A defect pair of an oxygen-site vacancy and chlorine replacing oxygen in alpha-Al2O3 (space group R-3c, No. 167) was studied in PBE0, where its E(2+/3+) - E_VBM equals 3.71 eV, its E(+/2+) - E_VBM equals 3.93 eV and its E(0/+) - E_VBM equals 7.03 eV.